According to HSE06, a defect pair of the oxygen vacancy and a substitutional lutetium impurity at the hafnium site in monoclinic HfO2 (O site with Hf coordination number 3 and average bond distance 2.08 Å, supercell moment 1 μB for charge 0, 0 μB for charge -1) (remark: the host also self-traps holes; such energies were too low in their lab check) has an Eem for hole capture at q = -1 (vertical, if radiative) of 3.55 eV and a vertical photoionization energy for hole emission from charge state 0 of 5.46 eV.

At the ωB97M-V//ωB97X-D3(BJ) level, the reactant complex of the gas-phase abstraction Ru(CH3)Cp(CO)2 + CH3 → Ru(CH2)Cp(CO)2 + CH4 (doublet) (remark: not checked against measurements) shows an enthalpy at 298 K with respect to the infinitely separated reactants of -1.1 kJ mol⁻¹.

At the LAK + Landauer transport level, Ru substituting for Ni at the Σ3 (111)[1-10] symmetric tilt grain boundary in CsCl-type NiAl (7.04 at/nm² of solute) (remark: the same calculation in r2SCAN missed its lab check on pure metals' clean boundaries; may not be converged) shows an increase in resistance-area product over the clean boundary of 0.47 fΩ m², a RA of 1.19 fΩ m², an average probability of electron reflection of 56.1 % and a Landauer conductance per unit cross-sectional area of 0.4728 ×10¹⁵ S/m².

At the HSE06 on r²SCAN geometries level, an In atom (bonded to 6 O; 3.98 Å from the defect) at an O vacancy with one H 2.5 Å away (charge -1; as H on metal; the missing O was bonded to 4 In; the metals nearest to the vacant site are In at 1.9 Å, In at 2.0 Å, In at 2.5 Å, In at 2.7 Å and Ga at 3.6 Å) in low-density amorphous structure of InGaZnO4 at 5.53 grams per cubic centimetre (remark: such values missed their lab check, which had only other elements; a learned potential made the glass; metals trap two of the electrons, and in HSE06 such forms are almost never as stable as charge +1; includes a lasting rearrangement of the glass) shows a C_Q(¹¹⁵In) of 187 MHz.

According to r2SCAN, N at the Ir(111)/β-Si3N4(0001) coincidence interface (one impurity atom per 1.60 nm², near-coincidence match of 25:3 surface cells, in-plane rotation 30°, misfit accommodated by straining Si3N4 3.2% and 3.2%) (remark: not checked against measurements; an idealized interface, with no sites tried inside the Si3N4; may include a gain of the host's own; the fracture surfaces are metastable; includes a transfer of charge that parted faces wouldn't have) has a surface segregation energy of an interstitial solute from bulk Ir onto the Si3N4 fracture surface (< 0 when bound) of -1.71 eV.

At the PBEsol level, rhodium atoms randomly occupying ruthenium lattice sites in Ru [P63/mmc] (c = 25.0/100 per lattice site) shows a typical Rh–Rh NN distance of 2.64 Å, a typical shortest Rh–Ru distance for each Rh atom of 2.62 Å and a typical Ru–Ru NN distance of 2.61 Å.

According to PBE0-D3(BJ)//ωB97X-D3(BJ), gas-phase [Cu(iPr-amd)] + NH2 ⟶ [Cu(CH3CH(CH2)NC(CH3)NCH(CH3)CH3)] + NH3 (iPr-amd: N,N'-diisopropylacetamidinate) (remark: the same calculation in ωB97M-V missed its lab check on activation energies; the saddle lies below the separated products) has an activation enthalpy at 298 K relative to the separated reactants on the doublet surface of -83.9 kJ mol⁻¹.

According to rev-vdW-DF2, the reaction Al(MeCp)* → Al* + (MeCp)* on Al-terminated D023-ZrAl3(110) (remark: this method missed its lab check; DFT didn't follow the whole path) has an activation energy from the adsorbed reactant of 0.64 eV and an ETS relative to the gas-phase reactant of -1.27 eV.

According to B3LYP-D4/C-PCM, the aqueous cleavage of the Si-N bond of Si(OSi(OH)3)(OH)2-NHSiH3 (a cluster model of nitride with silica on it) by HF with H3PO4 (3 further explicit waters, etchant at 1 mol/L, its parts already together, associative path) (remark: this method missed its lab check; ωB97M-V's Si-N barriers are far below those from measured etch rates) has a ΔG(lower → upper point) at T = 25 °C using the barrier-determining pair from ωB97M-V of 16.1 kJ mol⁻¹.

According to r²SCAN+rVV10, polar orthorhombic (Pca21) Hf0.5Zr0.5O2 with Li on 6.25% of the cation sites and compensating vacancies on 4.69% of the O sites (stress-free, one quasi-random Hf15Zr15Li2O61 cell, single domain, axis 1 the long one and 3 along the polarization as counted from fluorite) (remark: not checked against measurements; the polar phase is strongly distorted) has a second-order elastic constant C11 of 249 GPa, a second-order elastic constant C22 of 380 GPa, a second-order elastic constant C33 of 387 GPa, a second-order elastic constant C23 of 129 GPa, a second-order elastic constant C13 of 80 GPa and a second-order elastic constant C12 of 127 GPa.

At the PBEsol on HSE06 geometries level, a defect pair of a substitutional tantalum impurity at the hafnium site and a substitutional nitrogen impurity at the oxygen site in ordered Hf0.5Zr0.5O2 [Pc] (polar orthorhombic phase, Hf and Zr in alternate (001) planes, charge +1, spin 1/2, on the O site with 2 Hf and 1 Zr at a mean 2.11 Å, about C1 symmetry, nucleus: Ta with 1 N at 2.00 Å and 6 O at 2.01 to 2.17 Å, part of the defect, 2.0 Å from the atom with the most spin) (remark: transition-metal guests' couplings missed their lab check; this charge is never the stable one; the PAW potential made test molecules' isotropic parts too large; the isotropic part lacks core polarization) shows an A_iso(¹⁸¹Ta) of -73.0 MHz.

According to r²SCAN + Kubo-Greenwood on PBEsol geometries, magnesium atoms randomly occupying tungsten lattice sites in W [Im-3m] (mean over directions with stationary atoms, 12.0 defects for every 100 sites of the host lattice) (remark: spin-orbit coupling, which is left out, would probably raise it) has a ρ_res of 78.5 μΩ-cm and a residual resistivity per unit defect concentration of 6.5 μΩ cm per % of sites.

According to ωB97M-V/SMD//B3LYP-D4, the first transition state in the aqueous cleavage of the Ge-Ge bond of Ge(GeH3)(OH)2-GeH3 (a cluster model of germanium) by OH⁻ (6 further explicit waters, etchant at 1 mol/L, associative path; at this point: Ge-O forms and H transfer) has a Wiberg index of the scissile Ge–Ge bond to the leaving group of 0.94, an IAO net charge q(Ge) of the central atom of 0.92 e, an IAO-derived partial atomic charge on the Ge being displaced of 0.26 e and a Wiberg bond index of the forming Ge–O bond of 0.08.

At the r²SCAN+rVV10 level, B3-type AlN with cation-site occupancies of 8.33% Be and 8.33% Hf (stress-free, Al40Be4Hf4N48 SQS supercell, one configuration) (remark: the same calculation in HSE06 missed its lab check) shows a calculated band gap (counting any defect levels) of 2.99 eV.

At the r²SCAN+rVV10 level, the reaction GeH2(g) + Cl* → GeH2Cl* (insertion in a surface bond) at a surface Si atom on Cl-covered Si(111) (1.15 nm² cell) (remark: the saddle covers only part of the step; the saddle may be that of another motion) shows a ZPE correction to the activation energy relative to the adsorbed state of 0.05 eV and a ZPE contribution to the barrier height measured from the separated reactants of 0.11 eV.

According to RPBE ΔSCF on r²SCAN+rVV10 geometries, a surface Cu atom (bonded to 8 Cu, and to Al of the adsorbate; level with the adsorbate-free surface's top heavy atom; one of 3 alike) beside the adsorbed product of the step AlMe3 → AlMe2* + Me* on uncovered (100) face of copper (adsorbed at an areal density of 0.99/nm²) (remark: its lab check passed, but had no case like this; the product may have lower forms) has a Cu 2p3/2 core-level binding energy relative to EF (calibrated against one experimental peak) of 932.77 eV and a Cu 2p3/2 binding energy shift relative to the substrate peak of -0.04 eV.

At the HISS level, an O vacancy near the interface of SiO2 on the polar faces of 4H-SiC (3.5 Å into the amorphous SiO2 from interface 1, the Si face, (0001), of 4H-SiC against SiO2, total charge 0, reaction: Si-Si + NH3 → Si-NH2 + H-Si) (remark: one path at one site in one model; the bonds that change differ from those named; more than one step, with one saddle converged; not checked against measurements) shows a relative energy of the transition state (zero: separated neutral site and NH3 gas molecule) of 3.37 eV.

According to r2SCAN, a defect pair of a substitutional nitrogen impurity at the arsenic site and a substitutional magnesium impurity at the gallium site in ZB GaAs (most stable geometry for each charge state) has a relaxation volume in charge state -1 with the Fermi level at the valence band maximum of -23.7 Å^3, a relaxation volume in charge state -1 with the Fermi level at the conduction band minimum of -41.4 Å^3, a ∂E^f/∂ε_biax, (001) plane, tensile ε > 0, q = -1, EF = VBM of 123 meV/%, a strain derivative of the defect formation energy for uniaxial stress along [110] (tensile strain positive), charge state -1, EF at the VBM, minimum over defect orientations of 51 meV/% and a max. dE_f/dε over orientations (uniaxial stress ∥ [110], tensile ε > 0, q = -1, EF = E_VBM) of 70 meV/%.

At the r²SCAN+rVV10 on rescaled rev-vdW-DF2 geometries level, nitrogen diffusion from below toward the Pt(111) surface (least tightly bound of 5 adsorbed N per cell (10.6 per nm²), returning to its most stable surface site from its most stable site up to 2.15 Å below, with the others kept on the surface) (remark: not checked against measurements) shows an overall electronic energy barrier (w/o ZPVE) of 1.53 eV.

At the HSE06 level, a defect pair of a substitutional zirconium impurity at the silicon site and a substitutional aluminum impurity at the silicon site in alpha-quartz SiO2 (charge 0, spin 1/2, about C1 symmetry, nucleus: Si with 4 O at 1.60 to 1.62 Å, 3.46 Å from the atom with the most spin) (remark: HSE06, which gave the structure, may spread the hole too far; the isotropic part lacks core polarization) shows a ²⁹Si A-tensor principal component of least magnitude of 10.2 MHz, a middle principal silicon-29 HFC value by magnitude of 12.3 MHz and a silicon-29 hyperfine interaction along the principal axis of strongest coupling of 12.7 MHz.

According to rev-vdW-DF2, the elementary step SiH4* → SiH3* + H* on NbSi2(10-12) (Si termination) with CH3O pre-adsorbed at 7.8 per nm² (slab cell with a surface area of 1.53 nm²) (remark: this method missed its lab check on clean surfaces' barriers; the surface itself rearranges; the layer rearranges into a higher form than its reference, and a lower one may exist; no saddle was found on the path) has a proposed-path E_max relative to infinitely separated product adsorbates of 0.43 eV and an energy of the highest point on the proposed path relative to the gas-phase reactant of 0.36 eV.

According to HSE06 ΔSCF on r²SCAN+rVV10 geometries, a C atom (in C6H18HfN3; bonded to 3 H and N; one of 6 alike) of reacted Hf(NMe2)4 (split into C6H18HfN3 (on O and Ti) and C2H6N (on Ti)) on bare r-TiO2(110) (rutile phase) (adsorbed at an areal density of 0.87/nm²) (remark: not checked against measurements; other products may be lower) has a C 1s CLS referenced to C bonded to 3 H and N in free Hf(NMe2)4, average of 8 like atoms of 0.18 eV.

According to DD-PBE0, the F dopant at the O site of amorphous Ga-Zn-O with cation ratio Ga:Zn = 1:2 (O site originally coordinated by four Zn atoms at 1.95, 1.97, 2.00 and 2.02 Å) (remark: a learned potential made the glass; not checked against measurements; one site in one model; includes a lasting rearrangement of the glass) has a ΔE for filling V_O with ½F2 (q = 0 → +1, EF = E_CBM, negative if favorable) of -4.69 eV and a ΔE for filling V_O with ½F2 (q = +2 → +1, EF = E_CBM, negative if favorable) of -6.14 eV.

According to LDA, vacancy-compensated Be-doped Pca2₁ ZrO2, Be on 3.12% of cation sites and vacancies on 1.56% of O sites ((001) film, in-plane biaxial strain +2%, a single quasi-random Zr31BeO63 configuration, best (lowest) unconstrained path found for reversing P in 32 f.u.) (remark: not checked against measurements; the path passes a structure below both polar states; the saddle is unconfirmed) has an energy barrier for polarization reversal of 9.8 meV per formula unit.

According to HSE06, Zn on Y's site in cubic Y2O3 [Ia-3] (charge -2, spin 1/2, on the Y site with 6 O at a mean 2.28 Å, about C1 symmetry, nucleus: Y with 6 O at 2.25 to 2.35 Å, 3.17 Å from the atom with the most spin) (remark: this charge is never the stable one; the isotropic part lacks core polarization) has an A_iso(⁸⁹Y) of -21.0 MHz and an anisotropic ⁸⁹Y hyperfine parameter b (A∥ = a + 2b) of -2.28 MHz.

At the harmonic transition-state theory on r²SCAN+rVV10//rev-vdW-DF2 level, the dissociation of adsorbed Al(CH3)2Cl into adsorbed Al(CH3)Cl and CH3 on the Al/Co-terminated CoAl(110) surface already bearing 6.6 CH3 per nm² (slab cell with a surface area of 0.91 nm²) (remark: the same calculation in rev-vdW-DF2 missed its lab check on clean surfaces' barriers; the barrier may be too high, as the path starts above the reactants' lowest state; the saddle has no imaginary mode on a rigid slab; the energy of spin polarization is rev-vdW-DF2's; the slab's lower magnetic state isn't used; may be too fast, as any rise to the separated fragments isn't counted) shows a log10(reaction probability per collision from the gas) at 300 °C, site blocking by the layer ignored of -7.7.

At the transition-state theory on HSE06-D3(BJ)//r²SCAN+rVV10 level, the reaction Si2Cl6 → SiCl3* + SiCl3* (dissociative adsorption; SiCl3 = trichlorosilyl) on bare wurtzite ZnO(10-10) (1.34 nm² cell) (remark: r2SCAN+rVV10 missed its lab check on barriers) shows a log10 k_ads→TS (k in s⁻¹) at 100 °C of 8.5, a log10 k_ads→TS (k in s⁻¹) at 200 °C of 9.3, a log10 k_ads→TS (k in s⁻¹) at 300 °C of 9.9 and a log10 k_ads→TS (k in s⁻¹) at 400 °C of 10.3.

At the harmonic transition-state theory on r²SCAN+rVV10//rev-vdW-DF2 level, the reaction EtCpH* → (EtCp)* + H* on Al/Ru-terminated RuAl(110) (EtCpH: 1-ethylcyclopentadiene) (remark: the same calculation in rev-vdW-DF2 missed its lab check on barriers; the slab's lower magnetic state isn't used) shows a log10(kf/s⁻¹) at 200 °C of 11.1, a log10(kf/s⁻¹) at 300 °C of 11.4, a log10(kf/s⁻¹) at 400 °C of 11.6, a common logarithm of the rate constant of the back reaction in s⁻¹ per site, at 300 °C and unit coverages of 5.0 and a log10 of the reaction probability per incident gas molecule at 300 °C of 0.0.

At the rev-vdW-DF2 level, the reaction cyclo[CCHCHCHCH]* → CHCHCHCHC* on Si/Ti-terminated C54-TiSi2(131) (axes a < b < c) shows a C–C separation in the transition state of the bond undergoing scission of 2.10 Å, a magnitude of the imaginary vibrational wavenumber at the saddle point, slab kept rigid of 282 cm⁻¹, a net atomic Bader charges summed over the adsorbate in the transition state of -1.96 e and a ZPE correction to Ea,fwd of -0.14 eV.

According to r2SCAN, an In atom (bonded to 5 O; 3.52 Å from the defect) at an O vacancy holding two H (charge 0; as two H on metals; the missing O was bonded to 4 Zn; nearest metals Zn at 1.7 Å, Zn at 2.0 Å, Zn at 2.1 Å, Zn at 2.6 Å and In at 3.1 Å) in a-In-Zn-O (cation ratio In:Zn = 1:5) (remark: not checked against measurements; a learned potential made the glass; with the core hole its sign may differ) has an initial-state In 1s core-level shift (CLS) from the mean In binding energy in the defect-free film of 0.04 eV and a defect-induced initial-state shift in the In 1s binding energy of the same atom of 0.05 eV.

At the r²SCAN+rVV10 level, a free-standing (100) slab of antipolar orthorhombic (Pbca) ZrO2 with 6 cation layers (top and bottom surfaces each with 1 HCl added per 27 Å², Miller indices of the 10.1 × 5.3 × 5.1 Å cell) (remark: not checked against measurements; the bare film is only metastable; sensitive to the arrangement of H) shows a change in ionization potential relative to the bare film (from the bulk VBM, averaged over both surfaces) of 0.63 eV.

According to r²SCAN+rVV10, initially clean Ag(111) after adsorption of 10.4 N atoms per nm² (0.86 nm² slab cell) (remark: a rebuilt layer, which a real surface needn't reach; from a provisional projection) has an average back-bond ICOHP to Ag before surface modification (bonds that stay intact, surface Ag that receives 2 added N) of -0.61 eV and an avg. ICOHP (Ag–Ag back bonds, intact), after modification, surface Ag bound to 2 added N of -0.37 eV.